Calculated properties

PET-MAD-S 1.6 (machine-learned potential) predicts that rhombohedral intermetallic SrMg2Au2Al2 (R-3m, No. 166) has an elastic stiffness c44 of 27.00 GPa, a VRH Poisson's ratio of 0.272, a polycrystalline P-wave velocity of 4.047 km/s, a shear sound speed (polycrystalline) of 2.266 km/s and a Debye temperature Θ_D from the average sound velocity of 267.3 K.
r2SCANh predicts that monoclinic calcium zinc vanadium oxide (CaZnV2O7) (C2, No. 5) has a calculated minimum direct band gap of 4.184 eV.
r²SCAN predicts that Pb2H3Br (P-3m1) has an absorption edge at α = 10 μm⁻¹ of 2.132 eV, a reflectivity at 589 nm of 38.68 %, an index of refraction n for 589 nm light of 4.260, an absorption index k at 589 nm of 0.346, an index of refraction n for 193 nm light of 1.131 and an absorption index k at 193 nm of 2.051.
GGA-PBEsol gives trigonal lanthanum yttrium lutetium oxide (La3Y2LuO9) (P3m1, No. 156) ((10-10) plane strained biaxially by -2.25%) an atomic volume of 14.3 Å3/atom.